Simulation summary

In the lab, CSi (R3m) shows an electron mass of 1 m_e (15R). With PBE, we obtain for 15R-CSi an electron band mass of 0.35 mₑ.
Calculations on barium monoferrite (BaFe2S4) (No. 87) with r2SCAN (remark: doubtful) yield an electron band mass of 3.17 mₑ.
With PBEsol, we obtain for cubic Ba2O6PbTi (No. 225) an electron band mass of 0.37 mₑ.
Calculations on hexagonal AlAs3Ga2 (No. 186) with PBEsol yield an electron band mass of 0.05 mₑ.
In experiments on Nb2O5 (α), the electron mass is 4 m_e (oxygen-deficient, n-type, Seebeck effect). With PBEsol, we obtain for orthorhombic Nb2O5 (No. 65) (+1% [001] uniaxial strain) (remark: doubtful) an electron band mass of 0.38 mₑ.
With PW91, we obtain for cubic Ba2NbO6Y (No. 225) (+1.5% [111] uniaxial strain) (remark: doubtful) an electron band mass of 0.68 mₑ.
With PBEsol, we obtain for tetragonal Cd4MgSe2Te3 (No. 119) (+1.5% [110] uniaxial strain) an electron band mass of 0.07 mₑ.
With r2SCAN, we obtain for a two-dimensional crystal of Bi3SbTe6 (under an in-plane biaxial strain of +3.2%) an electron band mass of 0.10 mₑ.